DFT results

At the DFT-PBE level, Na<sub>4</sub>AuCuP<sub>2</sub> (C2/m) (-1.5% biaxial strain parallel to (100)) shows a longest center-to-vertex distance in the P coordination polyhedron of 2.416 Å and a lattice strain perpendicular to the (100) planes of 0.963 %. According to DFT-PBEsol, wurtzite BSb has a lowest optical-branch frequency at the BZ center (negative for an imaginary mode) of 88.12 cm-1. At the SevenNet-l3i5 (machine-learned potential) level, Nb<sub>2</sub>CrN<sub>3</sub> (P-6m2) shows a mean atomic volume of 10.2 A^3/atom. According to MACE-MPA-0 (machine-learned potential), CaZn<sub>5</sub>O<sub>6</sub> (Cm) has a formation enthalpy of -1.77 eV atom⁻¹. At the DFT-PBEsol level, Pb<sub>3</sub>Hg<sub>2</sub>Te<sub>5</sub> (C2/m) ((100)-plane biaxial strain: +2.4%, cell clamped out of plane) shows a calculated band-gap energy of 0.00 eV. At the rigid-ion Morse (force field) level, TiSiO<sub>4</sub> (P-6m2) shows a mean atomic volume of 20.0 A^3/atom. According to PBE+U, Na<sub>5</sub>Cr<sub>2</sub>Ni<sub>4</sub>O<sub>12</sub> (P-1) has a formation enthalpy of -1.61 eV atom⁻¹. At the DFT (LDA) level, CdIn4As4S (R3m) (on the lattice of CdGa4As4S) shows a calculated band-gap energy of 0.34 eV. At the DFT-PBE level, Hf<sub>3</sub>MoSi<sub>4</sub> (Pm) shows a net magnetization of 0.07 μB per atom. According to MACE-MPA-0 (machine-learned potential), FeMnSSe (R3m) (+2.4% biaxial strain parallel to (10-10)) has a mean atomic volume of 17.9 A^3/atom. According to DFT-PBE, InGaS<sub>3</sub> (C2/m) (-1% biaxial strain parallel to (100)) has a conduction-band effective mass of 0.13 m_0. According to PBE+D3(BJ), LiBiSbCl (R3m) (external pressure of 1 GPa) has a conduction-band effective mass of 0.26 m_0. According to HSE06@PBE, ordered Ga<sub>0.5</sub>Al<sub>1.5</sub>BP<sub>3</sub> (P31m) has a calculated smallest direct gap of 2.129 eV. At the DFT-PBEsol level, ordered Sc<sub>0.25</sub>Al<sub>0.75</sub>N (Pm-3m) shows a calculated smallest direct gap of 1.974 eV. At the PET-OMat-S (machine-learned potential) level, Mg3S2Se (P3m1) shows a formation enthalpy of -1.35 eV atom⁻¹. At the DFT-PBEsol level, TiHf<sub>2</sub>NbO<sub>8</sub> (Pmmm) shows a lattice constant a of 3.111 Å, a b lattice parameter of 6.712 Å, a c of 6.743 Å, a mass density of 7.380 g/cm3, an average nearest-neighbor distance of 2.022 Å and a shortest center-to-vertex distance in the Hf coordination polyhedron of 2.036 Å. At the DFT (r2SCAN) level, BaCaTi2O6 (P4/mmm) (+1% uniaxial strain along [110], other dimensions held) shows an elastic strain energy of 1.104 meV atom⁻¹ and a longitudinal stress in uniaxial tension (+) or compression (−) of 3.395 GPa. At the DFT-PBE level, Zr2TiN3 (P2/m) shows a mean atomic volume of 11.4 A^3/atom. At the LAK level, Cd<sub>2</sub>BiTaO<sub>6</sub> (R-3) (remark: doubtful) shows a harmonic mean of the directional hole effective masses of 0.745 m_0. According to SevenNet-l3i5 (machine-learned potential), NbVN<sub>2</sub> (Pmm2) has a formation enthalpy of -0.95 eV atom⁻¹. At the RPBE level, AuAg3In4 (P3m1) (+2.4% uniaxial strain along [0001], other dimensions held) shows a near-Fermi-level density of states (DOS, window half-width ≈ 0.2 eV) of 0.307 states/eV per atom. According to DFT-PBE, ordered InSb<sub>0.25</sub>As<sub>0.75</sub> (P-43m) (remark: doubtful) has a mass density of 5.389 g/cm3. According to PBE+U, CsCaMnO<sub>3</sub> (Cmce) has a net magnetization of 0.67 μB per atom. At the DFT (r2SCAN) level, a 2D form of ReNbS<sub>2</sub>Te<sub>2</sub> (remark: doubtful) shows an ionization potential of 4.45 eV.